Calculated properties

We ran PBEsol on HSE06 geometries on Al on Si's site next to B on Si's site in diamond cubic Si (Fd-3m) (charge -1, spin 1/2, about C3v symmetry, nucleus: Si with 3 Si at 2.34 to 2.37 Å and 1 Al at 2.46 Å, 3.99 Å from the atom with the most spin, mean of 3 alike) (remark: probably depends on the cell's size) and found that its net unpaired spin inside the atomic Voronoi polyhedron is 0.013 electrons.